rhombohedral CsLaS$_{2}$ [R3m]; r2SCAN meta-GGA; lattice parameter along the a axis: 4.319 Å; c: 24.49 Å; density ρ: 4.230 g/cc; ⟨d$_{NN}$⟩: 3.075 Å; average distance between S and its 3 nearest neighbours: 2.926 Å
In2Al5Sb7 [I-4m2]; r2SCAN meta-GGA; hole effective mass m$_{h}$* harmonically averaged over directions: 0.173 m₀
CsBaP [P4/nmm]; PET-OMat-S+D3(BJ) (machine-learned potential); C$_{44}$: 2.28 GPa; ν$_{VRH}$: 0.351
Ba2Cu2O3 [C2/m]; DFT (PBEsol); enthalpy of formation: -1.70 eV/atom
Ga3Al2N4P [Cm], +1% biaxial strain in the (010) plane; TASK; calculated E$_{g}$^dir: 1.313 eV
rhombohedral HgInPSe [R3m]; HSE06 hybrid DFT; conduction-band effective mass: 0.05 m₀
Ga2AlN2P [P3m1]; r2SCAN meta-GGA (remark: without LO-TO splitting); highest phonon wavenumber at q = 0 (without LO–TO splitting): 656 1/cm
triclinic Cd$_{2}$SnPbPSb$_{3}$ [P1]; DFT (PBEsol); average volume per atom: 32.4 Å³ per atom